Calculated properties

BaMg4Ge2Si (P4/mmm), neutral Ge vacancy, 32-atom cell, from the pure elements / r²SCAN+SOC / energy of formation 2.04 eV
MgAu5Al (P4/mmm), neutral gold on the magnesium site (Au_Mg), 28-atom cell, from the pure elements / OFR2 (remark: doubtful: it includes the strain energy of another functional's geometry) / energy of formation 1.65 eV
Mg3Y3Zn2Al (P31m), neutral aluminum on the magnesium site (Al_Mg), 27-atom cell, from the pure elements / PET-OMAD-S (machine-learned potential) (remark: doubtful: it relaxed to a cell whose proportions differ from the given one's by over 8%) / energy of formation -0.53 eV
Mg14GaSn (P-6m2), neutral Mg vacancy (next to 2 Ga and 10 Mg), 32-atom cell, from the pure elements / HSE06 (remark: doubtful: it includes the strain energy of another functional's geometry) / energy of formation 0.66 eV
YPtAg2 (I4/mmm), neutral platinum on the yttrium site (Pt_Y), 36-atom cell, from the pure elements / MACE-MPA-0 (machine-learned potential) / energy of formation 2.80 eV
LaPtAlSi2 (I4mm), neutral missing lanthanum atom (v_La), 45-atom cell, from the pure elements / PBEsol / energy of formation 4.05 eV
Ti2Co (I4/mcm), neutral missing titanium atom (v_Ti), 24-atom cell, Co-rich / HSE06 (remark: doubtful: it includes the strain energy of another functional's geometry) / energy of formation 2.37 eV
Sc2Ga2GeO8 (C2/m), neutral germanium on the gallium site (Ge_Ga), 26-atom cell, from the pure elements / r²SCAN+D3(BJ)-ATM / energy of formation 2.93 eV
HfOsP (P31m), neutral Os vacancy, 27-atom cell, from the pure elements / LDA (remark: doubtful: it includes the strain energy of another functional's geometry) / energy of formation 1.06 eV
Sc3RuAl2 (P4/mmm), neutral scandium on the ruthenium site (Sc_Ru), 24-atom cell, from the pure elements / TM (remark: doubtful: it includes the strain energy of another functional's geometry) / energy of formation 2.15 eV
Pd4Cu3In2 (C2/m), neutral copper on the indium site (Cu_In), 36-atom cell, from the pure elements / BEEF-vdW (remark: doubtful: it includes the strain energy of another functional's geometry) / energy of formation 0.58 eV
Hf5TaC4N2 (P-3m1), neutral missing hafnium atom (v_Hf) (site 3 of 3), 36-atom cell, from the pure elements / PBEsol / energy of formation 5.51 eV
LaIrIn4 (Pmma), neutral missing lanthanum atom (v_La), 24-atom cell, from the pure elements / MACE-MPA-0 (machine-learned potential) / energy of formation 2.54 eV
CuZn15 (P-6m2), neutral missing zinc atom (v_Zn) (site 3 of 5), 48-atom cell, Zn-rich / PBEsol / energy of formation 0.20 eV
NiAg2Zn5 (I4/mmm), neutral Ni vacancy, 32-atom cell, from the pure elements / PBEsol / energy of formation 0.93 eV
ordered In0.625Ga0.375N (Pm), neutral missing indium atom (v_In) (site 2 of 5), 32-atom cell, from the pure elements / HSE06 / energy of formation 6.11 eV
NiCu11Sn4 (Pmm2), neutral tin on the copper site (Sn_Cu) (site 1 of 6), 32-atom cell, from the pure elements / PBEsol (remark: doubtful) / energy of formation 1.35 eV
ordered Ge0.6875Si0.3125 (P3m1), neutral missing germanium atom (v_Ge) (site 11 of 11), 48-atom cell, Si-rich / PET-OMat-S (machine-learned potential) / energy of formation 2.28 eV
Ca8As5P (I-4), neutral Ca vacancy (site 2 of 2), 28-atom cell, from the pure elements / r²SCAN / energy of formation 2.81 eV
AgCuIn4 (Fmmm), neutral missing indium atom (v_In) (site 2 of 2), 24-atom cell, from the pure elements / r²SCAN / energy of formation 0.78 eV
Ti4AlC2S (P-6m2), neutral missing aluminum atom (v_Al), 32-atom cell, from the pure elements / HSE06 (remark: doubtful: it includes the strain energy of another functional's geometry) / energy of formation 3.20 eV
Ga6NP2As3 (C2), neutral hydrogen in an interstitial position (H_i), 36-atom cell, from the pure elements / MS1 (remark: doubtful: it includes the strain energy of another functional's geometry) / energy of formation 0.82 eV
W3MoGeSi7 (Imm2), neutral missing tungsten atom (v_W) (next to 2 Ge and 8 Si), 36-atom cell, from the pure elements / WC (remark: doubtful: it includes the strain energy of another functional's geometry) / energy of formation 2.80 eV
PbFe2HfO6 (Amm2), neutral missing oxygen atom (v_O) (next to 2 Fe and 1 Hf), 30-atom cell, from the pure elements / PBEsol (remark: not the ground state) / energy of formation 4.14 eV